DFT results

formula & system & theory & remark & average inverse phonon lifetime due to defects at 2 THz [ns⁻¹] & average inverse phonon lifetime due to defects at 3 THz [ns⁻¹] & average inverse phonon lifetime due to defects at 4 THz [ns⁻¹] & average inverse phonon lifetime due to defects at 6 THz [ns⁻¹] & average inverse phonon lifetime due to defects at 8 THz [ns⁻¹] & average inverse phonon lifetime due to defects at 12 THz [ns⁻¹] \\
\hline
4H-SiC & gold replacing silicon (Au$_{Si}$), 4H structure, hexagonal Si lattice site, charge-neutral, spin moment 3 μ$_B$ per defect, 1×10²⁰ defects per cm³ & PBEsol (partly with r²SCAN force constants) + T-matrix and Boltzmann transport & the same calculation in r2SCAN missed its lab check; leaves out scattering by the defect's spin or reorientation; from a small supercell, whose images affect the defect strongly & 13 & 960 & 65 & 41 & 78 & 100 \\